First-principles data

Calculations on the (100) surface of Sr2Au2Sb [Immm] (11.4 Å film) with DFT (r2SCAN) yield a surface energy of 0.65 J/m².

Calculations on PbSn<sub>2</sub>SSe<sub>2</sub> [I4/mmm] with DFT-PBEsol yield an elastic constant C44 of 15.58 GPa, a Poisson's ratio (Hill average) of 0.281, a longitudinal speed of sound in a polycrystal of 3.774 km/s, a transverse speed of sound in a polycrystal of 2.082 km/s and an elastic Debye temperature of 233.1 K.

With rev-vdW-DF2, we obtain for neutral interstitial hydrogen (H<sub>i</sub>) in CdSnSe<sub>2</sub> [P-1] (24-atom host supercell) a theoretical gap between filled and empty levels of 0.000 eV.

With DD-RSH-CAM, we obtain for KClF<sub>6</sub> [R-3] a theoretical band gap of 6.80 eV.

Calculations on CuP<sub>3</sub>O<sub>8</sub> [C2/m] with hybrid DFT (HSE06) yield a theoretical band gap of 4.43 eV.

With hybrid DFT (HSE06), we obtain for the (100) surface of K2PtH4 [P42/mnm] (11.1 Å film) a distance between the film's outermost nuclei of 10.47 Å and a shortest distance between two atoms of 1.640 Å.

Calculations on neutral interstitial oxygen (O<sub>i</sub>) in ordered GeS<sub>0.25</sub>Se<sub>0.25</sub>Te<sub>0.5</sub> [R3m] (32-atom host supercell) with HISS (remark: doubtful: the cells may differ in a second way, such as a distortion that only some of them made, so their differences needn't come from the stated change) yield a theoretical gap between filled and empty levels of 0.169 eV.

Calculations on Nb<sub>3</sub>W<sub>9</sub>S<sub>17</sub>ClTe<sub>6</sub> [P31m] with DFT (r2SCAN) yield a density of states within about 0.4 eV of the Fermi level of 0.226 states/eV per atom.

With DFT-PBEsol, we obtain for LaPdGa [P-62m] a bulk modulus of 89 GPa.

With DFT-PBEsol, we obtain for sulfur substituting for arsenic (S<sub>As</sub>) in Ga<sub>6</sub>P<sub>4</sub>AsSb [Pm] (substituted fraction x = 1/4) (remark: doubtful) a substitution energy of 0.06 eV.

With PBE0, we obtain for a neutral selenium-on-tellurium antisite (Se<sub>Te</sub>) in Hf<sub>3</sub>S<sub>2</sub>SeTe<sub>3</sub> [P31m] (27-atom host supercell) a theoretical widest gap near the Fermi level of 1.476 eV and a theoretical gap between filled and empty levels of 1.476 eV.

With hybrid DFT (HSE06), we obtain for Ag2HgGeO2Te2 [C2] an energy of formation of -0.46 eV per atom.

Calculations on Pd4CuIn3 [P4/mmm] with DFT (r2SCAN) yield a lattice constant a of 3.229 Å and a lattice constant c of 12.59 Å.

Calculations on ruthenium substituting for iron (Ru<sub>Fe</sub>) in TaFe<sub>4</sub>Rh [F-43m] (substituted fraction x = 1/16) with DFT-PBEsol yield a density of states within about 0.4 eV of the Fermi level of 1.119 states/eV per atom, a spin polarisation near the Fermi level of -1.79 %, a net spin moment of the cell of 25.08 μB and a largest spin moment on one atom of 1.765 μB.

With DFT-PBEsol, we obtain for MnFe7B8 [Cm] an energy of formation of -0.47 eV per atom.

Calculations on silver substituting for tin (Ag<sub>Sn</sub>) in a sheet of stannous selenide (SnSe) (substituted fraction x = 1/18) with hybrid DFT (HSE06) (remark: doubtful) yield a work function of 4.49 eV.